DFT results

Task: estimate the r2SCAN+rVV10 result for an unsupported (010) nanosheet comprising 6 cationic layers of orthorhombic Pbcn-ZrO2 (indexed on a 5.0 × 5.6 × 5.2 Å cell, with 2 H2O taken up on each face per 26 Å² cell) (remark: not checked against measurements; the Pbcn crystal isn't quite a minimum; it may have no barrier to the lower form; only metastable).
Answer: mean bond length of OH bound to 2 cations (at the surface) 2.14 Å, mean Bader charge of OH bound to 2 cations (at the surface) -0.70 e, mean bond length of H2O bound to 1 cation (at the surface) 2.34 Å and mean Bader charge of H2O bound to 1 cation (at the surface) 0.00 e